DFT results

Compound; Space group; Case; Method; Remark; Isotropic hyperfine coupling constant of ¹⁷⁷Hf [MHz]; ¹⁷⁷Hf anisotropic hyperfine parameter b (A∥ = a + 2b) [MHz]
monoclinic HfO2; P21/c; Mg on Hf's site next to N on O's site, charge +2, spin 1/2, on the O site with 3 Hf at a mean 2.08 Å, about C1 symmetry, nucleus: Hf with 7 O at 2.07 to 2.26 Å, 3.31 Å from the atom with the most spin; PBEsol on HSE06 geometries; the isotropic part lacks core polarization; 23.8; 2.79